Simulation summary

transition-state theory on r²SCAN+rVV10 gives the reaction Mo(CO)6 → Mo(CO)5* + CO at a full inhibitor layer of (dimethylamino)dimethyl(octyl)silane (bound by SiMe2(nOct)(NMe2) + H* → SiC10H23* + C2H7N; 2.8 per nm²), less one molecule per cell, on amorphous SiO2 with 4.1 OH per nm² (1.45 nm² cell, gas at 10 Pa) (remark: not checked against measurements; one patch of a glass that a learned potential made; the reference layer relaxed to a lower form; the slab has a lower form; with estimated vibrations) an Arrhenius activation energy at 250 °C, relative to the adsorbed state of 1.48 eV, a log10(A / s⁻¹) for the reaction from the adsorbed state at 250 °C of 11.9, a log10(k/s⁻¹) from the adsorbed state at 250 °C of -2.4, a log10(k_rev/s⁻¹) at 250 °C of 5.7, an Arrhenius activation energy for product desorption into the gas phase at 250 °C of 0.07 eV and a log10 of the attempt frequency for desorption of the volatile product in s⁻¹ at 250 °C of 13.5. transition-state theory on rev-vdW-DF2//r²SCAN+rVV10 predicts that the reaction Ru(PhEt)(Et-chd) → Ru(PhEt)* + Et-chd (Ru(PhEt)(Et-chd) = (1-ethyl-1,4-cyclohexadiene)(ethylbenzene)ruthenium) on amorphous InGaZnO₄ with 6.9 OH per 100 Å² of surface (1.16 nm² surface unit cell, gas-phase pressure of 10 Pa) (remark: this method missed its lab check on sticking probabilities; a lower path may exist; crowded by its periodic images; one patch of a glass that a learned potential made; the saddle may be that of another motion; the slab has a lower form; with estimated vibrations) has an Arrhenius activation energy at 250 °C, relative to the adsorbed state of 1.56 eV and a log10(k/s⁻¹) from the adsorbed state at 250 °C of -1.6. transition-state theory on optB88-vdW//r²SCAN+rVV10 predicts that the reaction Hf(MeCp)2Me(OMe) → C14H19HfO* + H* (by C-H scission; Hf(MeCp)2Me(OMe) = methoxo(methyl)bis(methylcyclopentadienyl)hafnium) on Ru(0001) (clean surface) (1.01 nm² surface unit cell, gas-phase pressure of 10 Pa) (remark: r2SCAN+rVV10 missed its lab check on sticking probabilities; crowded by its periodic images; other bonds change too; the adsorbed molecule has a nearly broken bond) has an Arrhenius activation energy at 250 °C, relative to the adsorbed state of 0.09 eV and a log10(k/s⁻¹) from the adsorbed state at 250 °C of 12.3. transition-state theory on ωB97M-V//r²SCAN+rVV10 predicts that the reaction O-H* + HfCp(NMe2)3 → O-Hf(C5H5)(NMe2)2* + HNMe2 (HfCp(NMe2)3 = (cyclopentadienyl)tris(dimethylamido)hafnium) on hydroxylated m-HfO₂(-111) (2.3 terminal OH/nm², 2.3 bridging OH/nm²) (1.31 nm² surface unit cell, gas-phase pressure of 10 Pa) (remark: r2SCAN+rVV10 missed its lab check on sticking probabilities; a lower path may exist) has an Arrhenius activation energy at 250 °C, relative to the adsorbed state of 0.24 eV, a log10(k/s⁻¹) from the adsorbed state at 250 °C of 11.6, a log10(k_rev/s⁻¹) at 250 °C of 9.1 and a log10 of the reactive sticking coefficient at 250 °C of 0.0. transition-state theory on rev-vdW-DF2//r²SCAN+rVV10 gives the reaction HfCp(NMe2)3 → C11H22HfN3* + H* (by C-H scission; HfCp(NMe2)3 = (cyclopentadienyl)tris(dimethylamido)hafnium) at a full inhibitor layer of (dimethylamino)dimethyl(octyl)silane (bound by SiMe2(nOct)(NMe2) → SiC12H28N* + ½ H2; 1.3 per nm²) on bare Cu(111) (1.48 nm² cell, gas at 10 Pa) (remark: not checked against measurements; the inhibitors move aside, over an unknown barrier; with estimated vibrations) an Arrhenius activation energy at 250 °C, relative to the adsorbed state of 1.33 eV, a log10(k/s⁻¹) from the adsorbed state at 250 °C of -0.1 and a log10 of the reactive sticking coefficient at 250 °C of -13.7. transition-state theory on r²SCAN+rVV10 predicts that the reaction Ru(PhEt)(Et-chd) → Ru(PhEt)* + Et-chd (with further changes of bonds; Ru(PhEt)(Et-chd) = (1-ethyl-1,4-cyclohexadiene)(ethylbenzene)ruthenium) on TiN(111), with a full layer of O in the places of the next N, and H on one O in three (0.93 nm² cell, gas at 10 Pa) (remark: this method missed its lab check on sticking probabilities; crowded by its periodic images; from a constrained structure, not a true saddle; with estimated vibrations) has an Arrhenius activation energy at 250 °C, relative to the adsorbed state of 1.35 eV, a log10(A / s⁻¹) for the reaction from the adsorbed state at 250 °C of 10.5 and a log10(k/s⁻¹) from the adsorbed state at 250 °C of -2.5. transition-state theory on ωB97M-V//r²SCAN+rVV10 predicts that the reaction F* + HfCl4 → Cl* + HfFCl3 at a full inhibitor layer of (dimethylamino)trimethylsilane (bound by SiMe3(NMe2) → SiMe3(NMe2)*; 0.9 per nm²) on a-Al₂O₃ with 7.2 F/nm² (1.11 nm² surface unit cell, gas-phase pressure of 10 Pa) (remark: not checked against measurements; from a constrained structure, not a true saddle; one patch of a glass that a learned potential made; the slab has a lower form; with estimated vibrations) has an Arrhenius activation energy at 250 °C, relative to the adsorbed state of 0.66 eV, a log10(k/s⁻¹) from the adsorbed state at 250 °C of 6.8, a log10(k_rev/s⁻¹) at 250 °C of 6.5 and a log10 of the reactive sticking coefficient at 250 °C of 0.0. transition-state theory on HSE06-D3(BJ)//r²SCAN+rVV10 gives the reaction Ru(EtCp)* + H2 → RuH(EtCp)* + H* (with that H on an atom that held the fragment) on amorphous MoO3 with 4.1 OH per nm² (a model of molybdenum's native oxide), carrying the product of O-H* + Ru(EtCp)(dmpd) → O-Ru(EtCp)* + Hdmpd (1.46 nm² cell, gas at 10 Pa) (remark: not checked against measurements; from a constrained structure, not a true saddle; one patch of a glass that a learned potential made; the precursor's own reaction is doubtful; with estimated vibrations) an Arrhenius activation energy at 250 °C, relative to the adsorbed state of 0.75 eV, a log10(k/s⁻¹) from the adsorbed state at 250 °C of 3.6, a log10(k_rev/s⁻¹) at 250 °C of 1.8 and a log10 of the site-normalised forward rate (s⁻¹) at 250 °C, reverse step neglected of -3.3. transition-state theory on r²SCAN+rVV10 gives the reaction HfCl4 → HfCl3* + Cl* at a full inhibitor layer of aniline (bound by aniline → C6H6N* + H*; 3.6 per nm²) on bare CoSi2(111), ending in a Si-Co-Si trilayer (1.10 nm² cell, gas at 10 Pa) (remark: not checked against measurements; from a constrained structure, not a true saddle; the top may be a constrained point on the way into the layer; with estimated vibrations) an Arrhenius activation energy at 250 °C, relative to the adsorbed state of 1.24 eV, a log10(A / s⁻¹) for the reaction from the adsorbed state at 250 °C of 13.1, a log10(k/s⁻¹) from the adsorbed state at 250 °C of 1.2, a log10(k_rev/s⁻¹) at 250 °C of 6.1 and a log10 of the site-normalised forward rate (s⁻¹) at 250 °C, reverse step neglected of -6.0. transition-state theory on optB88-vdW//r²SCAN+rVV10 gives the reaction Y(MeCp)3 → C18H20Y* + H* (by C-H scission; Y(MeCp)3 = tris(methylcyclopentadienyl)yttrium) at a full inhibitor layer of (dimethylamino)trimethylsilane (bound by SiMe3(NMe2) → SiC5H14N* + ½ H2; 2.0 per nm²), less one molecule per cell, on W(110) (clean surface) (1.48 nm² surface unit cell, gas-phase pressure of 10 Pa) (remark: not checked against measurements; with estimated vibrations) an Arrhenius activation energy at 250 °C, relative to the adsorbed state of 1.17 eV, a log10(k/s⁻¹) from the adsorbed state at 250 °C of 1.8, a log10(k_rev/s⁻¹) at 250 °C of 2.8 and a log10 of the reactive sticking coefficient at 250 °C of 0.0. transition-state theory on optB88-vdW//r²SCAN+rVV10 gives the reaction Ru(tmm)(CO)3 → Ru(tmm)(CO)2* + CO* (Ru(tmm)(CO)3 = tricarbonyl(trimethylenemethane)ruthenium) at a full inhibitor layer of (dimethylamino)trimethylsilane (bound by SiMe3(NMe2) → SiC4H12N* + CH3*; 1.1 per nm²) on W-terminated WC(0001), bare (0.88 nm² surface unit cell, gas-phase pressure of 10 Pa) (remark: not checked against measurements; with estimated vibrations) an Arrhenius activation energy at 250 °C, relative to the adsorbed state of 0.21 eV, a log10(k/s⁻¹) from the adsorbed state at 250 °C of 11.1, a log10(k_rev/s⁻¹) at 250 °C of 9.0 and a log10 of the site-normalised forward rate (s⁻¹) at 250 °C, reverse step neglected of 4.2. transition-state theory on ωB97M-V//r²SCAN+rVV10 predicts that the reaction O-H* + Ru(dmbd)(CO)3 → O-Ru(CO)3(dmbd·H)* (Ru(dmbd)(CO)3 = tricarbonyl(2,3-dimethylbutadiene)ruthenium) on Si(100)-2×1 fully covered by H–Si–Si–OH dimers with the same orientation along the row (1.18 nm² surface unit cell, gas-phase pressure of 10 Pa) (remark: r2SCAN+rVV10 missed its lab check on sticking probabilities; the saddle may be that of another motion) has an Arrhenius activation energy at 250 °C, relative to the adsorbed state of 1.51 eV, a log10(k/s⁻¹) from the adsorbed state at 250 °C of -2.0, a log10(k_rev/s⁻¹) at 250 °C of 1.2 and a log10 of the site-normalised forward rate (s⁻¹) at 250 °C, reverse step neglected of -10.1. transition-state theory on r²SCAN+rVV10 gives the reaction Ru(dmbd)(CO)3 → Ru(dmbd)(CO)2* + CO (Ru(dmbd)(CO)3 = tricarbonyl(2,3-dimethylbutadiene)ruthenium) on β-Si₃N₄(0001) terminated with 6.0 Cl/nm² and 6.0 NH/nm² (1.50 nm² surface unit cell, gas-phase pressure of 10 Pa) (remark: this method missed its lab check on sticking probabilities) an Arrhenius activation energy at 250 °C, relative to the adsorbed state of 1.66 eV, a log10(A / s⁻¹) for the reaction from the adsorbed state at 250 °C of 13.6, a log10(k/s⁻¹) from the adsorbed state at 250 °C of -2.3, a log10(k_rev/s⁻¹) at 250 °C of 10.9 and a log10 of the reactive sticking coefficient at 250 °C of -16.6. transition-state theory on rev-vdW-DF2//r²SCAN+rVV10 gives the reaction O-H* + Ru(EtCp)2 → O-Ru(EtCp)* + EtCpH (Ru(EtCp)2 = bis(ethylcyclopentadienyl)ruthenium) at a full inhibitor layer of acetylacetone (enol) (bound by Hacac + OH* → C5H7O2* + H2O; 2.5 per nm²), less one molecule per cell, on disordered RuO₂ layer on Ru(0001), with 3.8 OH per nm² (a model of ruthenium's native oxide) (1.57 nm² surface unit cell, gas-phase pressure of 10 Pa) (remark: not checked against measurements; from a constrained structure, not a true saddle; its electronic state is in doubt; one patch of a glass that a learned potential made; with estimated vibrations) an Arrhenius activation energy at 250 °C, relative to the adsorbed state of 2.23 eV, a log10(k/s⁻¹) from the adsorbed state at 250 °C of -8.8, a log10(k_rev/s⁻¹) at 250 °C of 7.2 and a log10 of the reactive sticking coefficient at 250 °C of -17.5. transition-state theory on optB88-vdW//r²SCAN+rVV10 predicts that the reaction MoF6 → MoF5* + F* at a full inhibitor layer of butanal (bound by butanal → C4H7O* + ½ H2; 5.9 per nm²) on Mo(110) (clean surface) (1.54 nm² surface unit cell, gas-phase pressure of 10 Pa) (remark: not checked against measurements; each molecule is taken to wait as the bound ion; from a constrained structure, not a true saddle; the adsorbed precursor is ionized, so this holds only at about one per cell; the inhibitors move aside, over an unknown barrier; the top may be a constrained point on the way into the layer; with estimated vibrations) has an Arrhenius activation energy at 400 °C, relative to the adsorbed state of 1.38 eV, a log10(k/s⁻¹) from the adsorbed state at 400 °C of 1.9 and a log10 of the site-normalised forward rate (s⁻¹) at 400 °C, reverse step neglected of 1.2. transition-state theory on optB88-vdW//r²SCAN+rVV10 predicts that the reaction Ru(tmm)(CO)3 → C7H5O3Ru* + H* (by C-H scission; Ru(tmm)(CO)3 = tricarbonyl(trimethylenemethane)ruthenium) at a full inhibitor layer of butanal (bound by butanal → C4H7O* + ½ H2; 6.1 per nm²) on bare Co(0001) (1.47 nm² cell, gas at 10 Pa) (remark: not checked against measurements; a structure isn't fully relaxed; from a constrained structure, not a true saddle; the inhibitors move aside, over an unknown barrier; with estimated vibrations) has an Arrhenius activation energy at 250 °C, relative to the adsorbed state of 4.57 eV, a log10(k/s⁻¹) from the adsorbed state at 250 °C of -31.8 and a log10 of the reactive sticking coefficient at 250 °C of -45.6. transition-state theory on rev-vdW-DF2//r²SCAN+rVV10 predicts that the reaction RuCp2 → C10H9Ru* + H* (by C-H scission; RuCp2 = bis(cyclopentadienyl)ruthenium) on bare Ir(111) (1.02 nm² cell, gas at 10 Pa) (remark: this method missed its lab check on sticking probabilities; a higher saddle may lie on the way; crowded by its periodic images; the adsorbed molecule has a nearly broken bond) has an Arrhenius activation energy at 250 °C, relative to the adsorbed state of 1.19 eV and a log10(k/s⁻¹) from the adsorbed state at 250 °C of 1.7. transition-state theory on r²SCAN+rVV10 gives the reaction Mo(NMe2)3* + H2 → MoH(NMe2)2* + HNMe2 on O-Mo(NMe2)3* on amorphous TiO₂ (4.1 OH nm⁻²) formed from Mo(NMe2)4 and O-H* by HNMe2 elimination (1.46 nm² surface unit cell, gas-phase pressure of 10 Pa) (remark: not checked against measurements; a lower path may exist; one patch of a glass that a learned potential made; the precursor's own reaction is doubtful) an Arrhenius activation energy at 250 °C, relative to the adsorbed state of 0.73 eV, a log10(A / s⁻¹) for the reaction from the adsorbed state at 250 °C of 9.6, a log10(k/s⁻¹) from the adsorbed state at 250 °C of 2.6, a log10(k_rev/s⁻¹) at 250 °C of 6.8 and a log10 of the site-normalised forward rate (s⁻¹) at 250 °C, reverse step neglected of -4.9.